DFT results

1. Be14Ni9W6 in No. 225, spin-paired calculation: r²SCAN V/N 9.9 Å³ per atom
2. Zr4Sm2Sr3F28 in No. 121: PBE0 (remark: 4f levels left out) calculated bandgap 9.15 eV